With rev-vdW-DF2, we obtain for Si in place of one Al atom 4.1 Å below the Al/Co-terminated CoAl(110) surface a Δz of Si from the topmost clean-surface atoms (positive outward) of -4.13 Å, an off-site displacement of Si of 0.01 Å, a d_min(Si–Co) of 2.36 Å, a d_min(Si–Al) of 2.86 Å, a net charge on silicon (Bader partitioning) of 0.26 e and a maximum atomic displacement d_max in the host of 0.08 Å.
With rev-vdW-DF2, we obtain for Si in place of one Al atom 2.9 Å below the Al-terminated NiAl(100) surface a Δz of Si from the topmost clean-surface atoms (positive outward) of -2.89 Å, an off-site displacement of Si of 0.03 Å, a d_min(Si–Ni) of 2.42 Å, a d_min(Si–Al) of 2.86 Å, a net charge on silicon (Bader partitioning) of 0.23 e and a maximum atomic displacement d_max in the host of 0.14 Å.
With rev-vdW-DF2, we obtain for Si in place of one Ti atom 1.3 Å below the Si-terminated C49-TiSi2(021) surface (axes a < c < b, Si relaxes off the site) (remark: the real surface would probably be partly covered by its own adatoms) a Δz of Si from the topmost clean-surface atoms (positive outward) of 0.23 Å, an off-site displacement of Si of 1.56 Å, a distance from the Si atom to its nearest Si neighbor of 2.37 Å, a net charge on silicon (Bader partitioning) of 0.07 e and a maximum atomic displacement d_max in the host of 0.25 Å.
With rev-vdW-DF2, we obtain for Si in place of one Ru atom 4.2 Å below the Ru(0001) surface a Δz of Si from the topmost clean-surface atoms (positive outward) of -4.22 Å, an off-site displacement of Si of 0.03 Å, a d_min(Si–Ru) of 2.64 Å, a net charge on silicon (Bader partitioning) of 0.33 e and a maximum atomic displacement d_max in the host of 0.03 Å.